Calculated properties

Compound; Space group; System; Functional; D(E) averaged from about 0.2 eV below to about 0.2 eV above E_F [states/eV per atom]
TiZn3; -; (0001) film, about 8 Å thick, with Ag for the outermost Zn; HISS; 0.534
Pd3Se2 (0001); R32, #155; 7.8 Å film; r2SCAN meta-GGA; 0.925